Calculated properties

Si-doped polar orthorhombic (Pca2_1) Hf<sub>0.5</sub>Zr<sub>0.5</sub>O<sub>2</sub> with Si on 3.12% of the cation sites and uncompensated vacancies on 3.12% of the O sites, zero stress, one Zr<sub>16</sub>Hf<sub>15</sub>SiO<sub>62</sub> special quasirandom structure (SQS); LDA (remark: not checked against measurements); B<sub>H</sub> 200 GPa; G<sub>VRH</sub> 105 GPa
HfO<sub>2</sub>:Be (Pca2₁, 3.12% cation-site substitution, 1.56% of O sites vacant for charge balance), zero stress, one Hf<sub>31</sub>BeO<sub>63</sub> special quasirandom structure (SQS); r²SCAN (remark: not checked against measurements); B<sub>H</sub> 204 GPa; G<sub>VRH</sub> 108 GPa
ZrO<sub>2</sub>:(Gd,Nb) in the polar Pca2₁ phase, on 12.5% and 12.5% of cation sites respectively, zero stress, one Zr<sub>24</sub>Gd<sub>4</sub>Nb<sub>4</sub>O<sub>64</sub> special quasirandom structure (SQS); PBEsol (remark: not checked against measurements; uncertain, as one strain is very soft); B<sub>H</sub> 181 GPa; G<sub>VRH</sub> 92 GPa
Si-doped polar orthorhombic (Pca2_1) HfO<sub>2</sub> with Si on 3.12% of the cation sites and uncompensated vacancies on 1.56% of the O sites, zero stress, one Hf<sub>31</sub>SiO<sub>63</sub> special quasirandom structure (SQS); PBEsol (remark: not checked against measurements); B<sub>H</sub> 213 GPa; G<sub>VRH</sub> 106 GPa
tetragonal (P42/nmc) HfO2 with Al on 6.25% of the cation sites and V on 6.25% of the cation sites, stress-free, one quasi-random Hf28Al2V2O64 cell; r2SCAN+rVV10 (remark: not checked against measurements; the tetragonal cell is distorted, and is tetragonal only on average); B<sub>H</sub> 206 GPa; G<sub>VRH</sub> 60 GPa
polar orthorhombic (space group No. 29) HfO<sub>2</sub> with Si on 6.25% of cation sites, the dopants arranged to fill adjacent cation planes normal to c in turn, Hf<sub>30</sub>Si<sub>2</sub>O<sub>64</sub> cell at its equilibrium lattice parameters; PBEsol (remark: not checked against measurements; uncertain, as one strain is very soft); B<sub>H</sub> 198 GPa; G<sub>VRH</sub> 91 GPa
polar orthorhombic (Pca21) HfO2 with La on 6.25% of the cation sites, Y on 6.25% of the cation sites and compensating vacancies on 3.12% of the O sites, stress-free, one quasi-random Hf28La2Y2O62 cell; LDA (remark: not checked against measurements); B<sub>H</sub> 225 GPa; G<sub>VRH</sub> 86 GPa
HfO<sub>2</sub> (polar orthorhombic, Pca2_1) with Y on 6.25% of cation sites and O-site vacancies of which 1.56% of O sites are compensating and 3.12% uncompensated, zero stress, one Hf<sub>30</sub>Y<sub>2</sub>O<sub>61</sub> special quasirandom structure (SQS); r2SCAN+rVV10 (remark: not checked against measurements; an electronic state is unsure); B<sub>H</sub> 213 GPa; G<sub>VRH</sub> 108 GPa
polar orthorhombic (Pca21) ZrO2 with Ta on 6.25% of the cation sites and N on 3.12% of the anion sites, stress-free, one quasi-random Zr30Ta2O62N2 cell; LDA (remark: not checked against measurements); B<sub>H</sub> 227 GPa; G<sub>VRH</sub> 111 GPa
La,Ge-codoped polar orthorhombic (Pca2_1) Hf<sub>0.5</sub>Zr<sub>0.5</sub>O<sub>2</sub> with La on 12.5% and Ge on 6.25% of the cation sites and compensating vacancies on 3.12% of the O sites, zero stress, one Hf<sub>13</sub>Zr<sub>13</sub>La<sub>4</sub>Ge<sub>2</sub>O<sub>62</sub> special quasirandom structure (SQS); PBEsol (remark: not checked against measurements); B<sub>H</sub> 178 GPa; G<sub>VRH</sub> 71 GPa
Bi-doped monoclinic ZrO<sub>2</sub> (P21/c) with Bi on 18.8% of cation sites and charge-compensating vacancies on 4.69% of O sites, zero stress, one Zr<sub>26</sub>Bi<sub>6</sub>O<sub>61</sub> special quasirandom structure (SQS); r2SCAN+rVV10 (remark: not checked against measurements); B<sub>H</sub> 138 GPa; G<sub>VRH</sub> 72 GPa
Hf<sub>0.75</sub>Zr<sub>0.25</sub>O<sub>2</sub>:Sr (Pca2₁, 6.25% cation-site substitution, 3.12% of O sites vacant for charge balance), zero stress, one Hf<sub>23</sub>Zr<sub>7</sub>Sr<sub>2</sub>O<sub>62</sub> special quasirandom structure (SQS); r2SCAN+rVV10 (remark: not checked against measurements); B<sub>H</sub> 201 GPa; G<sub>VRH</sub> 102 GPa